crystal  space group  case  functional  remark  result
CsPaO3  Cmmm, No. 65  -  r2SCAN+rVV10  -  volume 18.4 Å³ per atom
Yb2Th3  P-3m1  (10-12) surface  r2SCAN+rVV10  -  surface energy 1.09 J/m²
CuAlGeSe4  I-4, No. 82  -  r2SCAN+rVV10  -  net moment 0.00 μB per atom
Lu2Hf  C2/m  (100) surface  r2SCAN  -  surface energy 1.08 J/m²
B2 LuIr  Pm-3m, No. 221  (111) surface plane  r2SCAN  -  surface energy 2.03 J/m²
Ir4Cd2B3  Imm2  -  r2SCAN+rVV10  -  calculated band gap 0.00 eV
threefold-coordinated F in 2.1 nm HfO2 on 1.45 nm SiO2 with a −0.14 V dipole  -  -  VASP (PBEsol, Makov-Payne)  -  binding energy 0.000 eV; log10 of the threshold drift in mV -0.631; log10 of the gate leakage in A/cm² -3.43; log10 of the telegraph noise in µV 1.94
BaThBi4  Cmcm  -  r2SCAN+rVV10  -  net moment 0.00 μB per atom
NaTaTe2  Cm, No. 8  -  r2SCAN+rVV10  -  net moment 0.00 μB per atom
MgCoGa2  Pnma, No. 62  -  r2SCAN  -  volume 15.0 Å³ per atom
Sr8Ti7GeO24  R-3  -  r2SCAN  -  volume 11.8 Å³ per atom
Sr2ScRh3  Immm, No. 71  -  r2SCAN  -  volume 23.5 Å³ per atom
K2Pd3Ga  P63/mmc, No. 194  -  r2SCAN  -  net moment 0.00 μB per atom
GeHMe(CF)(OMe), 250 °C  -  -  B3LYP-D3(BJ)  -  saddle energy on oxide 0.44 eV; reaction energy on oxide -0.29 eV
TiC on nitride planes Al·Al·Al·Al·Al·Al·Al·Al·Al·Al·Al·Al·Al·Ga on GaN at −2.4% strain, In in channel plane 2  -  -  Ours   (PBE)  planes in order from the GaN  sheet density 17.0 10¹²/cm²; mean barrier height 2.47 eV; least buckling of a nitride plane 0.61 Å; depth of the electron gas 3.81 Å; subband splitting 1.04 eV
TiNF (titanium nitride fluoride)  P4/nmm, No. 129  -  r2SCAN+rVV10  -  density 3.93 g/cm³; energy above competing phases 36 meV/atom; cohesive energy 6.07 eV/atom
solid solution of 30 mol% WS2 in MoS2, Ta-doped at a level of 10^20.7 cm⁻³, grown under hydrogen (10^−4 bar, 800 °C, anion share 0.75) and thermally annealed at 675 °C  -  -  Ours   (r2SCAN)  hydrogen from H2 or its compound with the anion, whichever gives it the lower chemical potential  log10 of the holes per cm³ 20.70; log10 of the solubility per cm³ 20.66; supersaturation 0.0272 eV
Ba2MgTeO6  Fm-3m  -  r2SCAN  -  binding energy of a hydrogen-like donor 34.09 meV; orbital radius of a hydrogen-like donor 14.6 Å; static permittivity that screens a point charge 14.3
TiNiPt2  Cmcm, No. 63  -  r2SCAN  -  density 14.82 g/cm³; cohesive energy 5.99 eV/atom; states at Fermi level 0.24 per eV per atom
BaNiSi  Pnma, No. 62  (001) surface plane, nonmagnetic calculation  r2SCAN  -  surface energy 0.60 J/m²
NaAg3S2  Fd-3m, No. 227  -  r2SCAN  -  calculated least direct gap 1.44 eV
AlGaN of 75% aluminum composition grown at 750 °C and Δμ(N) = −1 eV with 10^19 silicon atoms per cm³  -  -  VASP (PBEsol, Makov-Payne)  -  log10 of the free electrons per cm³ 18.23; log10 of the fixed negative charges per cm³ 17.35; supersaturation of the donor 0.392 eV
KCoS2  P-3m1  -  r2SCAN+rVV10  -  density 3.70 g/cm³; energy above competing phases 31 meV/atom; cohesive energy 3.84 eV/atom
BaZrPt2  Pmmn, No. 59  -  r2SCAN+rVV10  -  density 10.67 g/cm³; energy above competing phases 168 meV/atom; cohesive energy 5.96 eV/atom; states at Fermi level 0.61 per eV per atom